Simulation summary

## diamond cubic Si in Fd-3m, substitutional Pd dopant, charge +1, spin 1/2, about C3v symmetry, nucleus: Si with 3 Si at 2.34 to 2.38 Å and 1 Pd at 2.38 Å, 3.99 Å from the atom with the most spin, mean of 3 alike
r²SCAN on HSE06 geometries results
remark: rough, as it's sensitive to the k-mesh; the isotropic part lacks core polarization
isotropic HFCC of ²⁹Si: -10.4 MHz
axial spin-dipolar term b of the ²⁹Si A-tensor (A∥ = a<sub>iso</sub> + 2b): -3.74 MHz

## 4H-SiC in P6<sub>3</sub>mc, W in an interstitial position, 4H polytype, charge +3, spin 1/2, about Cs symmetry, nucleus: Si with 4 C at 1.77 to 2.04 Å and 1 W at 2.33 Å, 2.33 Å from the atom with the most spin, mean of 2 alike
DD-PBE0 on HSE06 geometries results
remark: the isotropic part lacks core polarization
isotropic HFCC of ²⁹Si: 13.7 MHz
axial spin-dipolar term b of the ²⁹Si A-tensor (A∥ = a<sub>iso</sub> + 2b): -1.79 MHz

## β-Si<sub>3</sub>N<sub>4</sub>, Pt in an interstitial position, charge +1, spin 1/2, about Ci symmetry, nucleus: Si with 4 N at 1.73 to 1.78 Å, 3.45 Å from the atom with the most spin, mean of 4 alike
DD-PBE0 on HSE06 geometries results
remark: the isotropic part lacks core polarization
isotropic HFCC of ²⁹Si: 2.49 MHz
axial spin-dipolar term b of the ²⁹Si A-tensor (A∥ = a<sub>iso</sub> + 2b): 0.30 MHz